Relaxed structures from a DFT study of these cases:
- the Mn-C pair (Mn on Mo's site and interstitial C) in Mo (Im-3m); 108-site supercell
- Mn on Mo's site in Mo (Im-3m); 108-site supercell
- interstitial C in Mo (Im-3m); 108-site supercell

They can include metastable forms, forms that only their symmetry keeps from distorting, and reference structures, such as a clean host or a free molecule. Many lattices were held, and may come from another functional. Learned potentials proposed many of the starting structures, and made any amorphous part.

A supercell with Mn in place of Mo (1 Mn and 107 Mo atoms, net moment 3.2 μB), relaxed in r2SCAN:
108
Lattice="0 -9.4647 -9.4647 9.4647 -9.4647 0 -9.4647 -9.4647 0" pbc="T T T"
Mo -6.31 -18.929 -9.462
Mo 3.155 -18.929 -9.462
Mn -1.577 -23.662 -7.887
Mo 1.543 -23.662 -7.887
Mo -4.733 -20.507 -7.887
Mo -1.577 -20.541 -7.887
Mo 1.578 -20.507 -7.887
Mo 4.732 -20.507 -7.887
Mo -7.887 -17.352 -7.887
Mo -4.733 -17.352 -7.887
Mo -1.577 -17.36 -7.887
Mo 1.578 -17.352 -7.887
Mo 4.732 -17.352 -7.887
Mo 7.887 -17.317 -7.887
Mo -4.74 -14.197 -7.887
Mo -1.577 -14.197 -7.887
Mo 1.586 -14.197 -7.887
Mo 4.767 -14.197 -7.887
Mo -1.577 -11.034 -7.887
Mo 1.578 -11.042 -7.887
Mo 0.009 -22.075 -6.301
Mo -6.31 -18.929 -6.312
Mo -3.154 -18.929 -6.31
Mo -0.001 -18.929 -6.31
Mo 3.155 -18.929 -6.312
Mo -6.31 -15.774 -6.31
Mo -3.155 -15.774 -6.31
Mo 0 -15.774 -6.31
Mo 3.155 -15.774 -6.31
Mo 6.301 -15.784 -6.301
Mo -6.31 -12.62 -6.31
Mo -3.155 -12.62 -6.31
Mo 0 -12.62 -6.31
Mo 3.155 -12.62 -6.31
Mo 6.301 -12.61 -6.301
Mo -3.154 -9.465 -6.31
Mo -0.001 -9.465 -6.31
Mo 0.009 -6.319 -6.301
Mo 7.887 -14.197 -4.767
Mo -1.577 -20.507 -4.732
Mo 1.576 -20.508 -4.734
Mo -4.734 -17.354 -4.731
Mo -1.577 -17.352 -4.732
Mo 1.579 -17.354 -4.731
Mo 4.734 -17.351 -4.734
Mo -7.887 -14.197 -4.732
Mo -4.733 -14.197 -4.732
Mo -1.577 -14.197 -4.724
Mo 1.578 -14.197 -4.732
Mo 4.732 -14.197 -4.732
Mo -4.734 -11.04 -4.731
Mo -1.577 -11.042 -4.732
Mo 1.579 -11.04 -4.731
Mo 4.734 -11.043 -4.734
Mo -1.577 -7.888 -4.732
Mo 1.576 -7.886 -4.734
Mo -3.152 -18.929 -3.155
Mo -0.002 -18.929 -3.155
Mo -6.31 -15.772 -3.155
Mo -3.154 -15.774 -3.155
Mo -0.001 -15.774 -3.155
Mo 3.155 -15.772 -3.155
Mo -6.31 -12.622 -3.155
Mo -3.154 -12.62 -3.155
Mo -0.001 -12.62 -3.155
Mo 3.155 -12.622 -3.155
Mo 6.31 -12.62 -3.155
Mo -6.31 -9.465 -3.155
Mo -3.152 -9.465 -3.155
Mo -0.002 -9.465 -3.155
Mo 3.155 -9.465 -3.155
Mo -3.154 -6.309 -3.155
Mo -0.001 -6.309 -3.155
Mo -0.001 -3.155 -3.155
Mo -1.577 -17.352 -1.578
Mo 1.576 -17.351 -1.576
Mo -4.733 -14.197 -1.578
Mo 1.578 -14.197 -1.578
Mo 4.732 -14.197 -1.578
Mo -7.886 -11.04 -1.579
Mo -4.731 -11.043 -1.576
Mo -1.577 -11.042 -1.578
Mo 1.576 -11.043 -1.576
Mo 4.731 -11.04 -1.579
Mo 7.887 -11.042 -1.578
Mo -4.734 -7.889 -1.579
Mo -1.577 -7.888 -1.578
Mo 1.579 -7.889 -1.579
Mo 4.734 -7.886 -1.576
Mo -1.577 -4.732 -1.586
Mo 1.578 -4.732 -1.578
Mo -1.577 -14.197 -1.543
Mo 0.009 -15.784 -0.009
Mo -3.164 -12.61 -0.009
Mo 0.009 -12.61 -0.009
Mo 3.155 -12.62 0.001
Mo -3.154 -9.465 0.001
Mo -0.001 -9.465 0.001
Mo 6.31 -9.465 0.001
Mo -6.31 -6.309 0.001
Mo -3.155 -6.31 0
Mo 0 -6.31 0
Mo 3.155 -6.309 0.001
Mo 6.301 -6.319 -0.009
Mo -3.155 -3.155 0
Mo 0 -3.155 0
Mo 3.155 -3.155 0.001
Mo -0.001 0 0.001

A supercell with Mn in place of Mo and interstitial C (1 C, 1 Mn and 107 Mo atoms, net moment 3.3 μB), relaxed in r2SCAN:
109
Lattice="0 -9.4647 -9.4647 9.4647 -9.4647 0 -9.4647 -9.4647 0" pbc="T T T"
Mo 3.133 -25.235 -9.463
Mo 3.176 -15.771 -9.463
Mo -3.107 -25.228 -9.417
Mo -0.047 -25.228 -9.417
C -1.577 -25.129 -7.887
Mo 1.558 -23.628 -7.887
Mn -1.577 -23.275 -7.887
Mo -4.736 -20.489 -7.887
Mo -1.577 -20.472 -7.887
Mo 1.581 -20.489 -7.887
Mo 4.727 -20.524 -7.887
Mo 7.887 -17.671 -7.887
Mo -7.891 -17.369 -7.887
Mo 4.736 -17.369 -7.887
Mo -4.74 -17.345 -7.887
Mo -1.577 -17.344 -7.887
Mo 1.585 -17.345 -7.887
Mo -4.746 -14.205 -7.887
Mo -1.577 -14.222 -7.887
Mo 1.591 -14.205 -7.887
Mo 4.752 -14.164 -7.887
Mo -1.577 -11.131 -7.887
Mo 1.582 -11.059 -7.887
Mo -0.047 -25.228 -6.357
Mo 6.357 -15.764 -6.357
Mo 0.031 -22.036 -6.279
Mo -6.306 -18.924 -6.309
Mo -3.156 -18.909 -6.309
Mo 0.001 -18.909 -6.309
Mo 3.151 -18.924 -6.309
Mo -6.331 -15.771 -6.312
Mo -3.162 -15.773 -6.303
Mo 0.007 -15.773 -6.303
Mo 3.176 -15.771 -6.312
Mo -6.306 -12.618 -6.307
Mo -3.157 -12.638 -6.307
Mo 0.002 -12.638 -6.307
Mo 3.151 -12.618 -6.307
Mo 6.279 -12.571 -6.279
Mo -3.179 -9.505 -6.286
Mo 0.024 -9.505 -6.286
Mo 7.887 -14.164 -4.752
Mo -1.577 -20.489 -4.729
Mo 1.582 -20.494 -4.728
Mo -4.737 -17.345 -4.728
Mo -1.577 -17.345 -4.725
Mo 1.582 -17.345 -4.728
Mo 4.733 -17.345 -4.733
Mo -7.89 -14.189 -4.735
Mo -4.737 -14.201 -4.728
Mo -1.577 -14.205 -4.718
Mo 1.582 -14.201 -4.728
Mo 4.735 -14.189 -4.735
Mo -1.577 -11.059 -4.727
Mo -4.74 -11.046 -4.724
Mo 1.585 -11.046 -4.724
Mo 4.728 -11.029 -4.728
Mo -1.577 -7.904 -4.736
Mo 1.577 -7.881 -4.733
Mo -3.156 -18.924 -3.159
Mo 0.001 -18.924 -3.159
Mo 3.155 -18.923 -3.155
Mo -6.31 -15.766 -3.155
Mo 3.155 -15.766 -3.155
Mo 6.312 -15.771 -3.176
Mo -6.31 -12.615 -3.155
Mo -3.157 -12.618 -3.159
Mo 0.002 -12.618 -3.159
Mo 3.155 -12.615 -3.155
Mo 6.307 -12.618 -3.151
Mo -3.156 -9.459 -3.151
Mo 0.001 -9.459 -3.151
Mo 3.155 -9.458 -3.155
Mo -0.002 -6.306 -3.176
Mo 0.002 -3.153 -3.151
Mo -3.153 -15.771 -3.133
Mo -0.002 -15.771 -3.133
Mo -1.577 -17.369 -1.574
Mo 1.577 -17.345 -1.577
Mo -4.729 -14.189 -1.574
Mo -1.577 -14.164 -1.558
Mo 1.574 -14.189 -1.574
Mo 4.728 -14.201 -1.582
Mo 7.887 -11.059 -1.582
Mo -7.879 -11.046 -1.585
Mo -4.737 -11.029 -1.582
Mo -1.577 -11.024 -1.581
Mo 1.582 -11.029 -1.582
Mo 4.724 -11.046 -1.585
Mo -4.737 -7.88 -1.582
Mo -1.577 -7.88 -1.585
Mo 1.582 -7.88 -1.582
Mo 4.733 -7.881 -1.577
Mo -1.577 -4.74 -1.591
Mo 1.582 -4.736 -1.582
Mo -3.186 -12.571 -0.031
Mo 0.031 -12.571 -0.031
Mo 3.159 -12.618 -0.002
Mo -9.441 -9.505 -0.024
Mo -6.306 -9.459 -0.001
Mo 3.151 -9.459 -0.001
Mo 6.286 -9.505 -0.024
Mo -3.156 -9.445 -0.001
Mo 0.001 -9.445 -0.001
Mo -3.162 -6.308 -0.007
Mo 0.007 -6.308 -0.007
Mo -3.157 -3.173 -0.002
Mo 0.002 -3.173 -0.002
Mo 3.151 -3.153 -0.002

A supercell with Mn in place of Mo and interstitial C (1 C, 1 Mn and 107 Mo atoms, net moment 3.4 μB), relaxed in r2SCAN:
109
Lattice="0 -9.4647 -9.4647 9.4647 -9.4647 0 -9.4647 -9.4647 0" pbc="T T T"
Mo 3.148 -22.082 -9.457
Mo -6.314 -18.934 -9.457
Mo -3.156 -18.936 -9.455
Mo 0.002 -18.936 -9.457
Mo 3.153 -18.932 -9.463
Mo -6.317 -15.775 -9.455
Mo 0.011 -15.775 -9.454
Mo -3.156 -12.609 -9.454
Mo 0.004 -12.616 -9.459
Mo -3.154 -15.773 -9.435
Mn -1.634 -23.718 -7.887
Mo 1.531 -23.668 -7.887
Mo -1.584 -20.554 -7.887
Mo -4.731 -20.526 -7.887
Mo 1.576 -20.509 -7.887
Mo 4.734 -20.485 -7.887
Mo -7.906 -17.35 -7.887
Mo -4.739 -17.359 -7.887
Mo -1.57 -17.367 -7.887
Mo 1.599 -17.35 -7.887
Mo 4.761 -17.324 -7.887
Mo 7.863 -17.288 -7.887
C 6.326 -15.758 -7.887
Mo -4.747 -14.189 -7.887
Mo -1.57 -14.19 -7.887
Mo 1.604 -14.197 -7.887
Mo 4.797 -14.221 -7.887
Mo -1.577 -11.015 -7.887
Mo 1.579 -11.041 -7.887
Mo -0.003 -22.087 -6.307
Mo 3.148 -22.082 -6.318
Mo -3.156 -18.936 -6.319
Mo 0.002 -18.936 -6.318
Mo 3.153 -18.932 -6.311
Mo -6.317 -15.775 -6.319
Mo -3.154 -15.773 -6.339
Mo 0.011 -15.775 -6.32
Mo 3.158 -15.773 -6.285
Mo -3.156 -12.609 -6.32
Mo 0.004 -12.616 -6.315
Mo 3.151 -12.619 -6.309
Mo 6.297 -12.61 -6.272
Mo -3.154 -9.462 -6.285
Mo 0.001 -9.469 -6.309
Mo 3.15 -9.469 -6.318
Mo 0.01 -6.323 -6.272
Mo 6.305 -15.78 -5.948
Mo -4.738 -17.358 -4.757
Mo -1.573 -17.356 -4.759
Mo -4.736 -14.193 -4.759
Mo -1.573 -14.193 -4.754
Mo -1.574 -20.504 -4.733
Mo 1.574 -20.51 -4.736
Mo 1.576 -17.358 -4.734
Mo 4.704 -17.38 -4.681
Mo -7.884 -14.194 -4.733
Mo 1.576 -14.194 -4.734
Mo 4.705 -14.167 -4.676
Mo 7.915 -14.169 -4.697
Mo -4.738 -11.044 -4.734
Mo -1.574 -11.043 -4.734
Mo 1.58 -11.039 -4.73
Mo 4.732 -11.04 -4.735
Mo -1.548 -7.915 -4.676
Mo 1.58 -7.887 -4.735
Mo -3.157 -15.777 -3.264
Mo -3.152 -18.937 -3.178
Mo 0.005 -18.939 -3.167
Mo -6.317 -15.772 -3.178
Mo 0.006 -15.775 -3.182
Mo -6.319 -12.615 -3.167
Mo -3.156 -12.613 -3.182
Mo 0.005 -12.615 -3.166
Mo 3.147 -9.472 -3.164
Mo 3.148 -15.772 -3.132
Mo 3.145 -12.615 -3.143
Mo 6.309 -12.613 -3.128
Mo -6.317 -9.472 -3.146
Mo -3.152 -9.472 -3.132
Mo 0.005 -9.474 -3.143
Mo 0.006 -6.311 -3.128
Mo 0.005 -3.15 -3.144
Mo -3.157 -6.312 -3.045
Mo -1.548 -17.379 -1.634
Mo 1.58 -17.352 -1.575
Mo -4.76 -14.167 -1.634
Mo -1.549 -14.169 -1.613
Mo 1.581 -14.194 -1.576
Mo 4.728 -14.193 -1.551
Mo -7.884 -11.039 -1.58
Mo -4.732 -11.04 -1.575
Mo -1.574 -11.039 -1.576
Mo 1.574 -11.046 -1.574
Mo 4.726 -11.044 -1.576
Mo 7.89 -11.043 -1.575
Mo -4.738 -7.893 -1.552
Mo -1.573 -7.891 -1.551
Mo 1.576 -7.893 -1.576
Mo 4.704 -7.915 -1.629
Mo -1.573 -4.728 -1.556
Mo 1.576 -4.729 -1.575
Mo -3.16 -15.78 -0.362
Mo 0.01 -15.788 -0.037
Mo -3.168 -12.61 -0.037
Mo -0.003 -12.622 -0.003
Mo 6.311 -9.462 -0.024
Mo 3.158 -6.308 -0.024
Mo 3.151 -3.154 -0.001
Mo 0.001 -0.004 -0.001

A supercell with Mn in place of Mo and interstitial C (1 C, 1 Mn and 107 Mo atoms, net moment 3.6 μB), relaxed in r2SCAN:
109
Lattice="0 -9.4647 -9.4647 9.4647 -9.4647 0 -9.4647 -9.4647 0" pbc="T T T"
Mo 3.156 -22.085 -9.463
Mo -6.306 -18.932 -9.46
Mo 3.151 -18.932 -9.46
Mo -6.307 -15.771 -9.461
Mo 3.152 -15.771 -9.461
Mo -3.158 -12.623 -9.462
Mo 0.003 -12.623 -9.462
Mo 3.154 -12.621 -9.463
Mo -3.158 -18.934 -9.438
Mo 0.003 -18.934 -9.438
Mo -3.159 -15.771 -9.438
Mo 0.004 -15.771 -9.438
Mo 7.887 -17.329 -8.27
Mn -1.577 -23.666 -7.914
Mo 1.54 -23.661 -7.886
Mo -1.577 -20.551 -7.878
Mo -4.737 -20.511 -7.882
Mo 1.582 -20.511 -7.882
Mo 4.733 -20.506 -7.888
Mo -7.889 -17.352 -7.915
Mo -4.743 -17.353 -7.878
Mo -1.577 -17.359 -7.858
Mo 1.588 -17.353 -7.878
Mo 4.734 -17.352 -7.915
Mo -4.747 -14.193 -7.88
Mo -1.577 -14.187 -7.878
Mo 1.592 -14.193 -7.88
Mo 4.769 -14.197 -7.886
Mo -1.577 -11.039 -7.914
Mo 1.576 -11.041 -7.888
Mo 0.008 -22.094 -6.296
Mo -3.162 -18.936 -6.311
Mo 0.008 -18.936 -6.311
Mo 3.174 -18.926 -6.312
C 7.887 -17.343 -6.322
Mo -6.331 -15.775 -6.31
Mo -3.163 -15.767 -6.311
Mo 0.008 -15.767 -6.311
Mo 3.176 -15.775 -6.31
Mo 6.331 -15.825 -6.292
Mo -6.309 -12.619 -6.31
Mo -3.153 -12.599 -6.31
Mo -0.002 -12.599 -6.31
Mo 3.154 -12.619 -6.31
Mo 6.301 -12.63 -6.296
Mo 3.136 -9.461 -6.312
Mo -3.119 -9.43 -6.31
Mo -0.036 -9.43 -6.31
Mo -0.021 -6.36 -6.292
Mo -1.577 -17.352 -4.764
Mo -1.577 -20.515 -4.741
Mo 1.58 -20.512 -4.741
Mo -4.744 -17.353 -4.742
Mo 1.589 -17.353 -4.742
Mo 4.737 -17.347 -4.711
Mo -7.89 -14.195 -4.73
Mo -4.739 -14.191 -4.74
Mo -1.577 -14.188 -4.734
Mo 1.584 -14.191 -4.74
Mo 4.735 -14.195 -4.73
Mo 7.887 -14.192 -4.733
Mo -4.734 -11.038 -4.731
Mo -1.577 -11.041 -4.708
Mo 1.579 -11.038 -4.731
Mo 4.73 -11.047 -4.741
Mo 1.573 -7.882 -4.711
Mo -1.577 -7.882 -4.368
Mo -3.157 -18.934 -3.182
Mo 0.002 -18.934 -3.182
Mo 3.152 -18.932 -3.157
Mo -6.307 -15.769 -3.157
Mo -3.158 -15.77 -3.183
Mo 0.003 -15.77 -3.183
Mo 3.152 -15.769 -3.157
Mo -9.462 -12.617 -3.153
Mo -6.309 -12.622 -3.155
Mo -3.158 -12.624 -3.159
Mo 0.003 -12.624 -3.159
Mo 3.154 -12.622 -3.155
Mo 6.307 -12.617 -3.153
Mo 3.157 -9.467 -3.157
Mo -3.18 -9.494 -3.098
Mo 0.025 -9.494 -3.098
Mo -3.182 -6.281 -3.097
Mo 0.027 -6.281 -3.097
Mo -1.577 -17.352 -1.697
Mo 1.584 -17.352 -1.602
Mo -4.739 -14.19 -1.589
Mo -1.577 -14.19 -1.568
Mo 1.585 -14.19 -1.589
Mo 4.723 -14.189 -1.566
Mo -4.738 -11.05 -1.567
Mo -1.577 -11.05 -1.555
Mo 1.583 -11.05 -1.567
Mo -7.877 -11.048 -1.59
Mo 4.722 -11.048 -1.59
Mo 7.887 -11.048 -1.601
Mo -4.74 -7.89 -1.556
Mo 1.586 -7.89 -1.556
Mo 4.726 -7.887 -1.602
Mo -1.577 -4.726 -1.56
Mo 1.586 -4.724 -1.566
Mo -1.577 -7.888 -1.466
Mo -3.194 -15.757 -0.07
Mo 0.039 -15.757 -0.07
Mo -9.437 -9.494 -0.056
Mo 6.282 -9.494 -0.056
Mo -3.169 -12.609 -0.009
Mo 0.014 -12.609 -0.009
